MnF<sub>4</sub> [P4<sub>3</sub>32]; r2SCAN+U; ΔH<sub>f</sub> -2.42 eV per atom; vs experiment: MnF4 (phase not stated): formation enthalpy = -1108 kJ/mol, or -2.297 eV/atom (298 K)
ordered HgI<sub>1.5</sub>Br<sub>0.5</sub> [Cm]; r2SCAN+rVV10; ΔH<sub>f</sub> -0.38 eV per atom